First-principles data

[r2SCAN+rVV10] one Au atom on free-standing monolayer 1H-MoS2 with two S vacancies, one in each face and as close as they can be, at 4% biaxial tension, where it lands: QB(Au) = -0.28 e, Hirshfeld atomic spin moment, Au = 0.02 Bohr magnetons, total magnetization = 1 Bohr magnetons, shortest gold–molybdenum distance = 2.71 angstrom